crystal & method & remark & E$_{TS}$ − E$_{IS}$, with the adsorbed reactant as initial state [eV] \\
\hline
Hf(CH$_{3}$O)_ads → Hf_ads + CH$_{3}$O_ads on Hf/N-terminated HfN(100) & r²SCAN+rVV10//rev-vdW-DF2 & the same calculation in rev-vdW-DF2 missed its lab check & 1.39 \\